Computed values

ordered NbMo2.5W0.5 (space group No. 139) was studied in HSE06, where its calculated energy gap equals 0.0 eV.